Simulation summary

Sc2Ag4MgAl (P4/mmm), 1 + 1 superlattice by PET-OMAD-S (machine-learned potential) -> volume 18 A^3/atom
HfZrCN (P3m1), 1 + 1 superlattice by PBE -> enthalpy of formation -1.2 eV atom⁻¹
SiGe (I-4m2), 3 + 3 superlattice by PBE -> Voigt–Reuss–Hill shear modulus 54.62 GPa, Young's modulus (Voigt–Reuss–Hill average) 131.8 GPa
molybdenum diselenide, 2D sheet by PBE+D2 -> computed E$_g$ 1.6 eV
YNbN$_2$Se (P$\bar{6}$m2) by PBE (remark: doubtful) -> electronic DOS in a window of about ±0.4 eV centered on the Fermi energy 0.108 states/eV per atom
indium monoselenide, 2D sheet, 2L, θ = 180°, Se atop Se by optB86b-vdW -> computed E$_g$ 1.1 eV
BaPbHfSnO$_6$ (P4mm), SL with (m, n) = (1, 1) by PBEsol (remark: doubtful) -> harmonic mean of the directional hole effective masses 1.708 m0
InGaS2, sheet, two layers, turned 180°, S over In by r2SCAN (remark: doubtful) -> conduction band minimum below the vacuum level 4.8 eV
ScInN$_2$ (P3m1), SL with (m, n) = (4, 4) by PBE (remark: doubtful: it includes the strain energy of another functional's geometry) -> enthalpy of formation -0.8 eV atom⁻¹
GeBi$_2$Te$_4$, 2D sheet, untwisted bilayer, Te over a subsurface Te site of the other layer by LDA -> conduction band minimum below the vacuum level 4.5 eV
ZnCdC$_2$O$_6$ (R$\bar{3}$), SL with (m, n) = (1, 1) by PBE -> computed E$_g$ 3.4 eV
Sn$_2$Si$_3$Ge$_3$ (P2$_1$), SL with (m, n) = (2, 2) by PBEsol -> enthalpy of formation 0.1 eV atom⁻¹
Cu3TeSe (P4mm), 1 + 1 superlattice by PET-OMat-S (machine-learned potential) -> bulk elastic modulus 70 GPa
Ni7Sn2Si2 (P3m1), 4 + 4 superlattice by PBE -> density 8.002 g/cc, mean nearest-neighbour distance 2.402 Å, cell parameter a 4.053 Å, cell parameter along the c axis 20.55 Å, average distance from Sn to its 8 nearest neighbors 2.617 Å, average distance from Si to its 8 nearest neighbors 2.489 Å
SnSe2, sheet by PBE+D3(BJ) -> computed E$_g$ 0.8 eV
TaWS$_4$ (P$\bar{6}$m2) by PBE+D3(BJ) -> cell parameter a 3.227 Å, cell parameter along the c axis 12.03 Å, density 7.545 g/cc, mean nearest-neighbour distance 2.437 Å, average distance from S to its 3 nearest neighbors 2.437 Å